First-principles data

Pd3AgAu2 (Cmmm) was studied in r²SCAN, where its mean Bader basin volume (Pd) equals 15.5 Å³, its mean Bader basin volume (Ag) equals 15.2 Å³ and its mean Bader basin volume (Au) equals 17.4 Å³. Within r2SCAN+U+rVV10, LiMn2I6 (P-31m) is found to have a magnetic moment of 1.00 μB/atom. LuHCl2 (P6_3/mmc) was studied in r2SCAN+rVV10, where its electron density of states mass equals 1.8 m_e, its effective density of conduction states at 300 K equals 5.9e+19 per cm³, its distance to the next conduction band equals 0.00 eV, its hole mass equals 1.3 m_e, its hole density of states mass equals 1.4 m_e and its effective density of valence states at 300 K equals 4.2e+19 per cm³. In experiments on MnTe (zincblende, F-43m), the band gap is 3.2 eV (film, s-p bandgap, MBE epilayer, optical reflectance). Within HSE06, MnTe (F-43m) is found to have a computed band gap of 2.79 eV.